Computed values

wurtzite AlN (P63mc), B on Al's site next to interstitial N, charge +1, spin 1, about Cs symmetry, nucleus: Al with 4 N at 1.84 to 1.89 Å, 2.66 Å from the atom with the most spin, mean of 2 alike
functional: r2SCAN on HSE06 geometries
remark: the ground state is unsure; the isotropic part lacks core polarization
isotropic hyperfine parameter a for ²⁷Al: 26.9 MHz
b(²⁷Al) = (A_∥ − A_iso)/2: 4.23 MHz

sapphire (alumina), complex of O-site Cl and O-site N (Cl_{O}–N_{O}), charge +1, spin 1/2, about C1 symmetry, nucleus: Al with 5 O at 1.87 to 1.99 Å and 1 N at 1.93 Å, 1.93 Å from the atom with the most spin
functional: HSE06
remark: the isotropic part lacks core polarization
isotropic hyperfine parameter a for ²⁷Al: -18.9 MHz
b(²⁷Al) = (A_∥ − A_iso)/2: 1.28 MHz